Crystal, Space group, System, Method, Remark, Defect formation enthalpy ΔHf [eV]
RbK4CuSb2, "R-3m, #166", "neutral Rb-site vacancy (V_Rb), 32-site supercell, all Δμ = 0 relative to the elemental phases", PBEsol, -, 0.76
WMo4N5, P-6m2, "neutral Mo vacancy (site 1 of 2), 40-atom cell, from the pure elements", SOGGA, doubtful: it includes the strain energy of another functional's geometry, 0.45